Within PBEsol ΔSCF on r2SCAN+rVV10 geometries, a Si atom (bonded to 2 H and 2 Cl, and to O of the surface) of intact adsorbed SiH2Cl2 on (0001)-oriented wurtzite-phase ZnO, surface-hydroxylated to 5.6 bridging OH groups/nm² (surface coverage 0.92 nm⁻²) (remark: not checked against measurements; the slab has an unscreened polarization field; at best metastable, as a reacted form is lower; a bond of the surface opens) is found to have a Si 2p3/2 BE shift relative to gas-phase SiH₂Cl₂ (Si bonded to 2 H and 2 Cl) of -3.61 eV.

Sc on Hf's site next to a vacancy of O in monoclinic HfO2 (space group P21/c) (on the O site with 4 Hf neighbours at a mean 2.20 Å, net spin 1 μB at charge 0 and 0 μB at charge -1, in a metastable form at charge 0) was studied in HISS (remark: such values missed their lab check), where its emission FWHM at 0 K for electron capture in charge state 0 equals 0.49 eV.